According to r2SCAN+rVV10, a gain peak (mostly the symmetric C-H stretch of CH3 bonded to Si; the lower in wavenumber of 2 such) in the infrared difference spectrum (after less before, reacting groups only, field normal to the surface, 20 cm-1 line width) of the step O-H* + SiMe3(NMe2) → O-SiMe3* + HNMe2 on Si0.5Ge0.5(100) with OH on the Si atom and H on the Ge atom of every dimer, alternating sides along the row (in-plane cell area of 1.2 nm²) (remark: not checked against measurements; one random arrangement of the alloy; the product may have lower forms) has a per-cell gain in infrared absorption intensity, given as that of one equally tall line of 1.2 km/mol.
According to rev-vdW-DF2, the reaction AlCl3* → AlCl2* + Cl* on Al-terminated Al3Ti(110) precovered with 10.0 Cl per nm² (in-plane cell area 1.4 nm²) (remark: this method missed its lab check on clean surfaces' barriers; the layer has a lower arrangement that the search missed; the surface itself rearranges; the layer rearranges into a higher form than its reference, and a lower one may exist; may include a further rebuilding of the surface; only an estimate, as no saddle converged; a reactant or product has no intact minimum) has an apparent activation energy relative to the gas-phase reactant of 2.33 eV and a change in apparent activation energy relative to the clean surface, both measured from the gas phase of 4.15 eV.